crystal  symmetry  case  lab value  functional  remark  calculated minimum direct band gap [eV]
tetragonal Al₂SrTe₄  I422  keeping the CaAl₂Te₄ lattice  -  TASK  -  2.938
monoclinic CdAuKS₂  P2/c  -  -  HSE06 hybrid DFT  -  3.418
trigonal CdCa₂O₃  P-3m1  -  -  LAK  -  3.266
K2FBr  R-3m  -  -  MS2  -  4.622
kesterite SnZnCu₂S₄  -  +3.6% isotropic strain within the (001) plane  -  DFT-LDA  doubtful: the gap is so narrow that the bands may be crossed or inverted  0.089
zircon VLuO₄  -  uniaxial strain ε = -1.2% along [001]  unstrained VLuO4 (I41/amd): band gap 3.8 eV (single crystal)  DD-r²SCANH  -  5.500
rhombohedral SrBa₂B₂O₆  R-3m  -  -  DD-RSH-CAM  -  6.967
trigonal Hf₂N₂S  P-3m1  uniaxial strain ε = +0.75% along [0001]  -  PBE0  -  3.756